SiHF₂(a) → SiHF(a) + F(a) on NiSi(111)-Ni/Si; rev-vdW-DF2 (remark: the saddle has no imaginary mode on a rigid slab); transition-state F–Si bond length for the bond being broken: 1.97 Å; q_Bader(ads) at the TS: -0.43 e; change in forward activation energy on including zero-point energy: -0.04 eV
SiH₂F* → SiH₂* + F* on Ru(0001); rev-vdW-DF2; transition-state F–Si bond length for the bond being broken: 2.46 Å; abs(ν_imag) at the TS, rigid slab: 198 1/cm; q_Bader(ads) at the TS: -0.15 e; change in forward activation energy on including zero-point energy: 0.00 eV
the reaction SiFI2* → SiI2* + F* on Si-terminated MnP-type RhSi(011) (axes b < a < c); rev-vdW-DF2 (remark: a lower path, on which other bonds change too, may exist); transition-state F–Si bond length for the bond being broken: 2.05 Å; abs(ν_imag) at the TS, rigid slab: 131 1/cm; q_Bader(ads) at the TS: -0.33 e; change in forward activation energy on including zero-point energy: -0.02 eV
reaction SiF* → F* + Si* on Ru/Si-terminated CsCl-type RuSi(110); rev-vdW-DF2; transition-state F–Si bond length for the bond being broken: 2.13 Å; abs(ν_imag) at the TS, rigid slab: 25 1/cm; q_Bader(ads) at the TS: -0.19 e; change in forward activation energy on including zero-point energy: -0.03 eV
SiH₃F* → SiH₃* + F* on the Si-terminated NbSi₂(10-12) surface; rev-vdW-DF2; transition-state F–Si bond length for the bond being broken: 2.08 Å; abs(ν_imag) at the TS, rigid slab: 186 1/cm; q_Bader(ads) at the TS: -0.90 e; change in forward activation energy on including zero-point energy: -0.04 eV
SiF₂* → SiF* + F* on Mo(110); rev-vdW-DF2; transition-state F–Si bond length for the bond being broken: 2.22 Å; abs(ν_imag) at the TS, rigid slab: 208 1/cm; q_Bader(ads) at the TS: -0.72 e; change in forward activation energy on including zero-point energy: -0.02 eV
the reaction SiF4* → SiF3* + F* on Si-terminated C54-TiSi2(111); rev-vdW-DF2 (remark: DFT didn't follow the whole path); transition-state F–Si bond length for the bond being broken: 1.71 Å; abs(ν_imag) at the TS, rigid slab: 81 1/cm; q_Bader(ads) at the TS: -0.41 e; change in forward activation energy on including zero-point energy: -0.03 eV
SiH₂F₂(a) → SiH₂F(a) + F(a) on CoSi(100)-Co/Si; rev-vdW-DF2 (remark: it probably has a faster way to split); transition-state F–Si bond length for the bond being broken: 2.30 Å; abs(ν_imag) at the TS, rigid slab: 23 1/cm; q_Bader(ads) at the TS: -0.61 e; change in forward activation energy on including zero-point energy: -0.03 eV